1. hexagonal Sb2Te (space group P-3m1), P substituting for Te (6-fold site), 1 in 12: HSEsol density of states within about 0.4 eV of the Fermi energy 0.133 states/eV per atom
2. BaIrP (space group Cmce): PET-MAD-S 1.6 (machine-learned potential) softest optical mode frequency at q = 0 (negative if unstable) 50.52 1/cm
3. Ta4NbCN4 (space group P3m1), Sb substituting for Nb, 1 in 4: optB88-vdW (remark: doubtful: it includes the strain energy of another functional's geometry) substitution energy 5.75 eV
4. Ag$_4$Au$_3$Mg$_2$ (space group C2/m): r2SCAN+SOC volume 17.3 A^3/atom
5. BiFr$_3$(110) (space group Fm$\bar{3}$m), thickness t = 6.6 Å: r2SCAN+SOC (remark: doubtful: it includes the strain energy of another functional's geometry) surface formation energy 0.11 J/m^2
6. NbZr$_5$C$_6$ (space group C2/m): HSE density of states within about 0.4 eV of the Fermi energy 0.160 states/eV per atom
7. Ni$_4$PtPdB$_2$ (space group Amm2): r²SCAN ΔE$_f$ -0.22 eV per atom
8. IrMgP (space group P$\bar{6}$2m): r²SCAN ΔE$_f$ -0.71 eV per atom
9. CuTiHf(100) (space group P4/nmm), thickness t = 7.6 Å: r²SCAN surface formation energy 2.24 J/m^2
10. Al$_2$Zn$_9$Sc$_3$ (space group C2/m): GGA-PBEsol density of states within about 0.4 eV of the Fermi energy 0.457 states/eV per atom
11. AgScTe$_2$ (space group P$\bar{4}$2$_1$m), neutral tellurium vacancy, 32-atom host supercell: HSE calculated maximum bandgap in the neighbourhood of the Fermi energy 1.062 eV, calculated gap between the highest occupied and lowest unoccupied levels 1.062 eV
12. Rb2LiInF6 (space group Fm-3m): HSE calculated maximum bandgap in the neighbourhood of the Fermi energy 7.848 eV, calculated gap between the highest occupied and lowest unoccupied levels 7.848 eV